DFT results

clean monoclinic HfO2(001) surface, surface O atom (bonded to 2 Hf, and to Ti of the adsorbate; 0.3 Å above the adsorbate-free surface's top heavy atom; one of 2 alike) beside reacted TiCl4 (split into Cl3Ti (on Hf and O) and Cl (on Hf)), surface concentration Γ = 0.95 nm⁻² / r²SCAN on r²SCAN+rVV10 geometries (remark: the surface is metastable, as it has a lower form; other products may be lower) / ground-state Bader charge of O: -1.20 e / O Bader charge (core-hole state, incl. hole charge): -0.76 e / range (max − min) of O 1s shifts over like atoms in the initial-state approximation: 0.17 eV
splitting of a free WCl2Br molecule into neutral WCl2 and Br fragments / PBE0-D3(BJ)//ωB97X-D3(BJ) (remark: not checked against measurements; a ground state's spin is unsure) / bond strength (BDE, 0 K): 3.82 eV
AlN(10-10), with one NH2 on each top Al and one H on each top N, band of the C-H stretch of CH2 bonded to C and N (the 3rd highest in wavenumber of 3 such; 4 modes per cell) at the reacting site after the step N-H* + Hf(NEtMe)4 → N-Hf(NEtMe)3* + HNEtMe, 0.9 nm² cell / DFT (PBEsol) (remark: the product may have lower forms) / average length of the bonds undergoing the stretching vibration: 1.118 angstrom
organosilicate glass (SiCOH) with 25% of its bridges as Si-CH2-Si (Si32C16O48H32 model), reaction Si-C + HF → Si-F + H-C of one molecule with one Si-C bond, attack at the Si of one SiO2C2 unit, 1.85 Å bond picked for low saddle-point energy, leaving C attached to 2 H and 2 Si at 107°, 108° and 120° to this bond / rev-vdW-DF2 on r²SCAN+rVV10 geometries (remark: barely checked against measurements; the glass is a bond-switching model; probably about 0.2 eV too low, to judge by coupled cluster on molecules) / reaction barrier measured from the free molecule and the empty glass: 1.13 eV / E_act with respect to the molecule's most favorable state next to the bond: 1.59 eV
dried amorphous SiO2 substrate with exposed, strained silicon sites and 1.4 × 10¹⁴ free OH groups per cm², surface O atom (bonded to Si, and to Ga of the adsorbate; 0.8 Å below the adsorbate-free surface's top heavy atom) beside reacted GaEt3 (split into C4H10Ga (on O) and C2H5 (on Si)), surface concentration Γ = 0.69 nm⁻² / r²SCAN+rVV10 (remark: one small patch, and a learned potential made the glass; the surface is metastable, as it has a lower form; other products may be lower) / r(O-Si): 1.59 angstrom / surface–adsorbate O–Ga bond length: 1.83 angstrom
an O vacancy in amorphous InGaZnO4 of low density (4.75 g/cm³), 168-atom sample no. 3, Fermi level at the conduction band minimum, against ½O2 / HISS (remark: a learned potential made the glass; not checked against measurements) / E_f + Em (lowest formation energy, long-range migration barrier), q = +2: 5.24 eV
dissociation of adsorbed cyclo[CCCH2CH2CCHCH2CH2] into cyclo[CCCH2CH2CHCCH2CH]* and H* on Ir(211) / r²SCAN+rVV10//rev-vdW-DF2 (remark: not checked against measurements) / ΔE of reaction with adsorbates at infinite separation: -0.33 eV
non-crystalline Al2O3 with 7.2 surface OH groups per square nanometer, inhibitor layer of bis(dimethylamino)dimethylsilane (bound by SiMe2(NMe2)2 + H* → SiC4H12N* + C2H7N), 1.11 nm² supercell, coverage of 0.9 molecules/nm² / r²SCAN+rVV10 (remark: one patch of a glass that a learned potential made; the slab has a lower form) / vacuum-aligned highest occupied level of the slab: -5.71 eV / conduction band minimum of the slab relative to vacuum: -2.05 eV
c-silicon, substitutional Be, ground-state structure at each charge state q / hybrid DFT (HSE06) / relaxation volume in charge state -1 with the Fermi level at the valence band maximum: -6.5 Å3 / relaxation volume in charge state -1 with the Fermi level at the conduction band minimum: -3.7 Å3 / rate of change of the formation energy with equibiaxial tensile strain in (001), charge -1, Fermi level at the top of the valence band: 50 meV/% / minimum ∂E_form/∂ε over orientations, uniaxial tension along [110] with lateral relaxation, charge state -1, Fermi level at Ev: -1 meV/% / maximum strain derivative of the defect formation energy over orientations, uniaxial tension along [110], charge state -1, Fermi level at the VBM: 48 meV/%
free pair of neutral boron and indium atoms, head-on approach along the lowest potential curve found, at the stated c.m. energy / scalar-relativistic CCSD(T) (remark: not checked against measurements) / turning-point distance for a collision energy of 1000 eV: 0.3954 angstrom / turning-point distance for a collision energy of 3000 eV: 0.251 angstrom
amorphous In-Ga-Zn oxide (In:Ga:Zn = 2:2:1), In atom (bonded to 6 O at 2.06 to 2.36 Å), defect-free, quenched sample 7 / r²SCAN with semicore states (remark: such values missed their lab check, which had only other elements; a learned potential made the glass; the sign means little, as η is near 1) / C_Q(¹¹⁵In): -300 MHz
non-crystalline Ga2O3, H atom (neighbours Ga at 1.56 Å (which has 2 O); nearest O at 2.41 and 2.59 Å) at an O vacancy holding one H (charge 0; as H on metal; the missing O was bonded to 3 Ga; nearest metals Ga at 1.1 Å, Ga at 1.8 Å, Ga at 3.0 Å, Ga at 3.5 Å and Ga at 3.7 Å) / HSE06 on r²SCAN geometries (remark: a learned potential made the glass; this form is never the stable one in HSE06) / Ns↑ − Ns↓ in the atom's PAW sphere: 0.077 electrons
amorphous In-Ga-Zn-O (In:Ga:Zn = 4:1:1), Ga atom (bonded to 4 O; to 5 O without the defect; 2.37 Å from the defect) at an O vacancy holding two H (charge +2; as one H on metal and a hydroxyl; the missing O was bonded to 2 In, 1 Ga and 1 Zn; nearest metals In at 1.6 Å, Ga at 2.4 Å, In at 2.5 Å, Zn at 2.8 Å and In at 3.7 Å) / DFT (r2SCAN) (remark: such values missed their lab check; a learned potential made the glass) / quadrupole interaction constant C_Q of the ⁷¹Ga nucleus: -10.9 MHz / asymmetry parameter η of the electric field gradient tensor: 0.11
Pt2Al3 [P-3m1] / RPBE (remark: not checked against measurements) / ρ₀λ product along a (constant mean free path approximation): 14.7 ×10⁻¹⁶ Ω m² / resistivity–mean free path product for transport along c, constant-λ approximation: 27.9 ×10⁻¹⁶ Ω m² / directionally averaged resistivity–mean free path product, constant-λ approximation: 17.5 ×10⁻¹⁶ Ω m²
reaction 2 Ru(dmbd)(CO)3(g) + Si3H8(g) → Ru2Si3(s) + 6 C2H2(g) + 6 CO(g) + 8 H2(g), dmbd: 2,3-dimethylbutadiene / ωB97M-V with measured sublimation enthalpies and rev-vdW-DF2's formation energy of the solid (remark: this method missed its lab check) / reaction enthalpy ΔH at T = 298 K: 12.82 eV
clean (110)-oriented NiAl surface, F atom (bonded to 2 Al of the surface) of reacted CF2 (split into CF (on Al and Ni) and F (on Al)), surface concentration Γ = 1.08 nm⁻² / r²SCAN ΔSCF on r²SCAN+rVV10 geometries (remark: not checked against measurements; other products may be lower) / ΔBE(F 1s) vs. F bonded to C in CF2(g) (adsorbate-free surface work function Φ added): -5.84 eV / initial-state F 1s chemical shift referenced to C-bonded F in the free CF2 molecule, after adding the surface's pre-adsorption work function: -1.86 eV / final-state component ΔE_final of the F 1s shift from F bonded to C in CF2 gas, after addition of the work function of the surface without adsorbate: -3.98 eV
zinc grain boundary diffusion in fcc aluminum at the Σ9 (221)[1-10] symmetric tilt GB / DFT (PBEsol) (remark: the same calculation in r2SCAN missed its lab check) / solute segregation energy from the preferred site in bulk aluminum (negative for binding): -0.14 eV
amorphous In-Ga-Zn-O (In:Ga:Zn = 4:2:3), O atom (bonded to 1 In and 2 Zn; 3.79 Å from the defect) at an O vacancy (charge +2; the missing O was bonded to 1 In, 1 Ga and 1 Zn; nearest metals Zn at 2.1 Å, Ga at 2.4 Å, In at 2.5 Å, In at 3.0 Å and Zn at 3.0 Å) / DFT (r2SCAN) (remark: not checked against measurements; a learned potential made the glass; without the cell's charged background, about 0.2 eV higher per unit of positive charge; with the core hole its sign may differ) / ΔEB(O 1s, initial state) with respect to the pristine-film O average: -0.34 eV / initial-state ΔBE(O 1s) vs. the same atom without the defect: -0.02 eV
cubic indium phosphide [F-43m], In-site Au, charge state -2, free-carrier scattering neglected / PBEsol (partly with r²SCAN force constants) + T-matrix and Boltzmann transport (remark: the same calculation in r2SCAN missed its lab check on dopants that give free carriers; the defect's scattering is probably a little low) / lattice thermal conductivity at 300 K for a defect concentration of 1 × 10¹⁷ cm⁻³: 50.6 W/m·K / lattice component of the thermal conductivity at 300 K with 1 × 10¹⁸ defects per cm³: 46.9 W/m·K / κL at 300 K with 1 × 10¹⁹ defects/cm³: 35.5 W/m·K / lattice thermal conductivity (LTC) with 1 × 10^20 defects/cm^3 at T = 300 K: 19.3 W/m·K / phonon heat conductivity for 1 × 10²¹ defects per cubic centimeter at 300 K: 8.51 W/m·K
CH3CH(CH3)NH2 adsorbed on the Ni/Si termination of NiSi(111) / RPBE//rev-vdW-DF2 (remark: the same calculation in rev-vdW-DF2 missed its lab check on binding energies) / harmonic free energy of adsorption at 10 Pa and 200 °C: 0.53 eV / harmonic free energy of adsorption at 10 Pa and 300 °C: 0.79 eV / harmonic free energy of adsorption at 10 Pa and 400 °C: 1.04 eV
solution-phase reaction C2H2O4 + [TiO(C2O4)(OH)2]²⁻ → H2O + [Ti(C2O4)2(OH)2]²⁻ (solvent: water), ligand, in any protonation state: oxalate / r²SCAN-D4/SMD//B3LYP-D4 with 12 explicit outer waters (remark: not checked against measurements, and ωB97M-V/SMD's mean absolute error on binding constants is 1.8 log units) / log K at 25 °C: 12.5
the aqueous cleavage of the Hf-O bond of Hf(OH)2F-OHf(OH)3 (a cluster model of HfO2) by water, 3 further explicit waters, in pure water, hydrolysis / LC-ωPBE-D3(BJ)/SMD//B3LYP-D4 (remark: this method missed its lab check; includes the metal's uptake of water; the metal may hold too few waters; forms with a further bridge, which can be much lower, were left out) / ΔG(separated reactants → reactant complex) at 25 °C: -120.6 kJ mol⁻¹ / G(TS) − ΣG(isolated reactants) for Hf–O bond cleavage at 25 °C: -62.4 kJ mol⁻¹ / ΔGPC relative to isolated reactants (T = 25 °C): -79.1 kJ mol⁻¹
wurtzite-structure GaN with 4.17% of its cation sites occupied by Lu, fully relaxed Ga46Lu2N48 supercell, one special quasi-random structure / DFT (PBEsol) (remark: not checked against measurements) / a: 3.203 angstrom / lattice constant c: 5.204 angstrom
copper (Cu) [Fm-3m], Ar bound to a monovacancy / DFT (r2SCAN) (remark: not checked against measurements; the small cell strains the interstitial, raising its energy) / log10 of the vacancy concentration per host atom required to trap 50% of the Ar at 100 °C: -57.2 / log10 of the vacancy concentration per host atom required to trap 50% of the Ar at 400 °C: -31.3 / log10 of the vacancy concentration per host atom required to trap 50% of the Ar at 800 °C: -19.2
amorphous In-Ga-Zn-O (In:Ga:Zn = 3:1:1), O atom (bonded to 2 In and 1 Zn; 3.92 Å from the defect) at an O vacancy holding one H (charge -1; as H on metal; the missing O was bonded to 2 In and 1 Zn; nearest metals Ga at 1.1 Å, Zn at 1.8 Å, Zn at 2.0 Å, In at 3.3 Å and Zn at 3.4 Å) / LAK on r²SCAN geometries (remark: such values missed their lab check; a learned potential made the glass; it may ionize in a larger cell; metals trap two of the electrons, and in HSE06 such forms are almost never as stable as charge +1) / C_Q(¹⁷O): 4.36 MHz
Mo(110), with half a layer of O in threefold hollows (2×1), I atom (bonded to 3 Mo of the surface; one of 2 alike) of reacted SiH2I2 (split into SiH2 (on O) and 2 × I (on Mo)), coverage 0.89 per nm² / r²SCAN on r²SCAN+rVV10 geometries (remark: other products may be lower) / ground-state Bader charge of I: -0.34 e / I Bader charge (core-hole state, incl. hole charge): 0.04 e / Bader electrons gained by the adsorbate upon core-hole creation (overestimates the charge transfer): 0.66 / range (max − min) of I 3d5/2 shifts over like atoms in the initial-state approximation: 0.13 eV
the reaction Ti(N(CH3)2)2N* → Ti(N(CH3)2)N* + N(CH3)2* on N/Ti-terminated TiN(100) / r²SCAN+rVV10//rev-vdW-DF2 (remark: this method puts whole depositions too far uphill) / ΔE of reaction with adsorbates at infinite separation: 1.57 eV
clean (001) surface of germanium with 2×1 periodicity, reaction Si (adatom) + Ge (top layer) → Si (top layer) + Ge (adatom) (an adatom's exchange into the top layer), 2.56 nm² surface cell / r²SCAN+rVV10 (remark: not checked against measurements) / reaction energy: -0.11 eV / reaction energy to the product, at the best site found: -0.28 eV
amorphous In-Ga oxide (In:Ga = 3:1), In atom (bonded to 6 O at 2.11 to 2.50 Å), defect-free, quenched sample 3 / DFT (r2SCAN) (remark: such values missed their lab check, which had only other elements; a learned potential made the glass) / C_Q(¹¹⁵In): 225 MHz / asymmetry parameter η of the electric field gradient tensor: 0.42
splitting of a free CHF2CHF2 molecule into neutral CHF2CHF and F fragments, parent molecule: 1,1,2,2-tetrafluoroethane / PBE0-D3(BJ)//ωB97X-D3(BJ) (remark: not checked against measurements) / bond strength (BDE, 0 K): 4.93 eV
gas-phase dissociative ionization e⁻ + IrCp(CO)2 → IrCp(CO)⁺ + CO + 2 e⁻ / r²SCAN-D4//ωB97X-D3(BJ) (remark: not checked against measurements) / reaction threshold energy from thermochemistry at 0 K: 10.20 eV
aqueous conversion of [VO(C6H5O2)(OH)(H2O)2]⁺ (distorted octahedral, singlet, ligand bound by 1 phenolic O and 1 phenolic OH, protonated at coordinated phenolic O) to [VO(C6H5O2)(OH)(H2O)3]⁺ (octahedral, singlet, ligand bound by 1 phenolic O, protonated at phenolic O), balanced by liquid water; ligand, in any protonation state: catecholate / r²SCAN-D4/SMD//B3LYP-D4 with no outer waters (remark: not checked against measurements) / standard free energy change ΔG° at 25 °C: 16.1 kJ mol⁻¹